DFT results

Task: estimate the r2SCAN+D4 result for Ag<sub>3</sub>I<sub>2</sub>Cl [R3m, rhombohedral].
Answer: smallest energy separation to the next band among states near the valence band maximum 0.00 eV, effective hole mass m<sub>h</sub>* along the direction of smallest mass 1.01 m0, hole effective mass in the heaviest direction 20.14 m0, vertical energy spacing from the valence band edge to the next band below 0.00 eV and mean conduction-band effective mass parallel to the layers 0.27 m0

Q: What does DFT (PBEsol) give for ScV<sub>4</sub>C<sub>5</sub> [R-3m, rhombohedral]?
A: The mass per unit volume is 5.53 g cm⁻³ and the electronic DOS g(E<sub>F</sub>) is 0.43 per eV per atom.

Q: What does r2SCAN meta-GGA give for Li<sub>4</sub>TcRhSi<sub>2</sub> [P-4m2, tetragonal]?
A: The mass per unit volume is 4.45 g cm⁻³, the cohesive energy per atom is 3.89 eV per atom and the electronic DOS g(E<sub>F</sub>) is 0.237 per eV per atom.

Task: estimate the LDA against the same structure result for CsCl-type LuAu (compare: structure).
Answer: total energy in the local density approximation minus that of the lower structure in the attempt's report 12 meV/atom

Task: estimate the HSE06 hybrid DFT result for TeS7 [Cm].
Answer: theoretical smallest direct gap 3.00 eV

Q: What does r2SCAN meta-GGA give for SrIrPb<sub>3</sub> [I4mm, tetragonal]?
A: The total magnetic moment per atom is 0.00 Bohr magnetons per atom.

Task: estimate the PET-MAD, Reuss's bound at 300 K, on a structure that the potential relaxed and DFT didn't result for PaNi2 [Fd-3m].
Answer: Reuss-averaged bulk modulus B<sub>R</sub> at room temperature (ML potential) 163.9 GPa

Q: What does r2SCAN+rVV10 give for rhombohedral LaScN2 [R-3m]?
A: The minimum optical vibrational frequency is 56 cm^-1 and the highest Γ-point phonon frequency including LO–TO splitting is 558 cm^-1.

Q: What does DD-r2SCANH with spin-orbit coupling give for tetragonal Ba2ScPaO6 [I4/m]?
A: The theoretical E<sub>gap</sub> is 5.97 eV.

Task: estimate the r2SCAN meta-GGA result for LiCu3S2 [Pn-3m].
Answer: ΔE<sub>f</sub> -0.47 eV per atom

Task: estimate the r2SCAN meta-GGA result for NaCuZrS<sub>3</sub> [Cmcm, orthorhombic].
Answer: ΔE<sub>f</sub> -1.41 eV per atom

Q: What does r2SCAN meta-GGA give for Pt<sub>4</sub>Se<sub>3</sub>Br<sub>2</sub> [I-4m2, tetragonal]?
A: The mass per unit volume is 9.15 g cm⁻³.